Computed values

[DD-r2SCAN] beta-silicon nitride, N self-interstitial, total magnetic moment 0 μB for q = +1 and 1 μB for q = 0: mass-weighted displacement ΔQ between charge states +1 and 0 = 1.12 amu^½ Å, ΔR_max between charge states +1 and 0 = 0.12 Å
[rev-vdW-DF2] reaction Ru(C2H4)Cp(CO)2* → RuCp(CO)2* + C2H4* on Ru(0001) (remark: the barrier may be far too high, as the path may not begin at the reactant's lowest pose): length of the breaking Ru-C bond in the transition state = 2.54 Å, transition-state imaginary-mode wavenumber with immobile slab atoms, sign dropped = 123 1/cm, net charge on the adsorbate at the saddle point (Bader partitioning) = -1.07 e, zero-point energy contribution to the forward activation barrier = 0.00 eV
[HSE06 ΔSCF on r2SCAN geometries] amorphous indium gallium oxide with an atomic In:Ga ratio of 3:1, O atom (neighbours In at 1.99 Å (which has 4 O), In at 2.05 Å (5 O), In at 2.13 Å (6 O); 2.01 Å from the defect) at an O vacancy (charge +2; the missing O was bonded to 3 In; nearest metals In at 2.2 Å, In at 2.3 Å, In at 2.3 Å, In at 3.6 Å and In at 3.6 Å) (remark: not checked against measurements; a learned potential made the glass; without the cell's charged background, about 0.2 eV higher per unit of positive charge): O 1s chemical shift in binding energy, referenced to the average of all O sites in the defect-free film = 0.25 eV
[DD-PBE0 on HSE06 geometries] alpha-germanium, vacancy, at the measured lattice, charge -1, spin 1/2, about Cs symmetry, nucleus: Ge with 3 Ge at 2.48 to 2.57 Å, 3.49 Å from the atom with the most spin, mean of 2 alike (remark: probably depends on the cell's size; sensitive to the k-mesh; the isotropic part lacks core polarization): ⁷³Ge isotropic HF parameter a = -18.1 MHz, ⁷³Ge anisotropic hf coupling A_aniso (A∥ = A_iso + 2A_aniso) = -1.28 MHz
[PBEsol ΔSCF on r2SCAN geometries] 2H-tungsten disulphide, defect pair of substitutional C on the S site and a missing W atom, 2H polytype, at the measured lattice, charge 0, atom: W with 5 S at 2.26 to 2.39 Å, 2.5 Å from the defect (remark: such values missed their lab check, which had only other elements): E_B(W 4f) − E_B(W 4f, perfect crystal) = -0.40 eV
[r2SCAN] non-crystalline Ga2O3, O atom (bonded to 3 Ga; 2.67 Å from the defect) (the lower in shift of 2 such) at an O vacancy holding two H (charge 0; as two H on metals; the missing O was bonded to 3 Ga; nearest metals Ga at 1.8 Å, Ga at 1.8 Å, Ga at 2.5 Å, Ga at 3.1 Å and Ga at 3.5 Å) (remark: not checked against measurements; a learned potential made the glass; with the core hole its sign may differ): O 1s binding energy shift in the initial-state approximation, relative to the O mean in the pristine film = -0.36 eV, initial-state oxygen 1s core-electron binding energy minus that of the same atom without the defect = -0.57 eV
[rev-vdW-DF2] CoSi (P213), (201) surface, outer planes as cut: Si/Si/Si/Si at depths of 0.0/0.3/0.6/0.9 Å (remark: not checked against measurements): workfunction = 4.83 eV [observed: CoSi (P213): work function = 4.87 eV (polycrystal)]
[HSE06 on r2SCAN+rVV10 geometries] polar orthorhombic (Pca21) HfO2 with Ba on 3.12% of the cation sites and compensating vacancies on 1.56% of the O sites, (111) film at -2% biaxial strain, one quasi-random Hf31BaO63 cell, uniform polarization reversal with oxygen crossing the cation planes, through Pbcm: theoretical E_g (at the transition state) = 5.20 eV
[r2SCAN] amorphous In-Ga-Zn-O (In:Ga:Zn = 1:3:6), H atom (neighbours Zn at 1.79 Å (which has 5 O); nearest O at 2.39 and 2.60 Å) with the most spin in its sphere at interstitial H (charge 0; as H on metal; nearest metals Zn at 1.8 Å, Ga at 2.8 Å, Zn at 2.9 Å, Zn at 3.0 Å and Zn at 3.2 Å) (remark: a learned potential made the glass; the structure isn't a minimum in HSE06; this form is never the stable one in HSE06): integrated s spin density within the atom's PAW sphere = 0.298 electrons
[PBEsol] Sc-doped t-HfO2 (P42/nmc) with 6.25% cation substitution, 1.56% charge-compensating and 3.12% uncompensated O vacancies per O site, σ = 0, single SQS configuration, Hf30Sc2O61 (remark: the same calculation in r2SCAN+rVV10 missed its lab check; the tetragonal cell is distorted, and is tetragonal only on average): orientationally averaged static dielectric constant, clamped cell = 27.8, smallest eigenvalue of the static ε_r tensor at zero strain change = 21.7, median principal value of the static relative permittivity tensor, constant strain = 27.9, highest principal static k value at fixed strain = 33.9
[r2SCAN] hexagonal boron nitride, defect pair of substitutional C on the N site and interstitial H, at the measured lattice, charge 0, C3v symmetry, local vibrational mode: the only one, mainly a stretch of C-H: harm. freq. = 2965 1/cm, harmonic vibrational frequency of the deuterated defect (H → D) = 2165 1/cm, harmonic LVM frequency (defect carbon as ¹³C instead of ¹²C) = 2958 1/cm
[PBE0-D3(BJ)/SMD//B3LYP-D4 with no outer waters] ligand exchange [Cu(H2O)6]²⁺ + S2O3²⁻ ⇄ [Cu(S2O3)(H2O)3]⁰ + 3 H2O in aqueous medium, ligand, in any protonation state: thiosulfate (remark: the same calculation in ωB97M-V/SMD missed its lab check; the method's mean absolute error on like measurements is 8.8 log units): log10 of the association constant at 25 °C = 20.1
[DD-r2SCAN] monoclinic HfO2 (P21/c), Os on Hf's site, net spin 1 μB at charge +3 and 2 μB at charge +2 (remark: such values missed their lab check): structural relaxation energy of the q = +3 state from the atomic positions of the q = +2 state = 0.83 eV, S (q = +3, from the q = +2 geometry) = 21, effective phonon energy ħΩ in charge state +3, along the +3/+2 configuration coordinate = 32 meV, structural relaxation energy of the q = +2 state from the atomic positions of the q = +3 state = 0.92 eV, S (q = +2, from the q = +3 geometry) = 23, effective phonon energy ħΩ in charge state +2, along the +3/+2 configuration coordinate = 33 meV
[binary-encounter-Bethe (BEB) theory on Hartree-Fock orbitals with an ωB97M-V threshold] gaseous Cl2O, name: dichlorine monoxide (remark: not checked against measurements): σ_ion (total, electron impact, 100 eV) = 7.26 Å², σ_ion (total, electron impact, 200 eV) = 5.87 Å², σ_ion (total, electron impact, 500 eV) = 3.48 Å², σ_ion (total, electron impact, 1000 eV) = 2.12 Å²
[RPBE//r2SCAN+rVV10] otherwise H-covered 4H-SiC(0001) with bilayer steps, reaction H(g) + F* → HF(g) (abstraction by a radical) at a surface C atom at a step's edge, a neighbouring C bears H, 2.62 nm² cell (remark: not checked against measurements): reactant adsorption energy (negative if bound) = 0.09 eV, net reaction energy including product desorption, from separated reactants to separated products = -2.01 eV, reaction energy from separated reactants to adsorbed products, before desorption = -2.00 eV, energy of desorption of the gaseous product = -0.01 eV
[harmonic transition-state theory on rev-vdW-DF2] the reaction CH3* → CH2* + H* on Al-terminated γ-TiAl(110) (remark: this method missed its lab check on barriers): log10(k_f/s⁻¹) at 200 °C = 3.2, log10(k_f/s⁻¹) at 300 °C = 4.7, log10(k_f/s⁻¹) at 400 °C = 5.7, log10 of the reverse rate constant in s⁻¹ at 300 °C, per site at unit coverages = -0.7